Simulation summary

orthorhombic Fe6 Ir1 Rh5 (Immm) / r²SCAN + SOC / orbital moments (spins along a, Ir): 0.141 μB / orbital moments (spins along c, Ir): 0.141 μB
monoclinic Co2 La2 N1 P2 (C2/m) / r²SCAN + SOC / orbital moments (spins along [−0.85 0 1], La): 0.003 μB / orbital moments (spins along [−0.85 0 1], Co): 0.048 μB / orbital moments (spins along [−0.85 0 1], P): 0.001 μB / orbital moments (spins along [−0.85 0 1], N): -0.001 μB / orbital moments (spins along b, La): 0.007 μB / orbital moments (spins along b, Co): 0.055 μB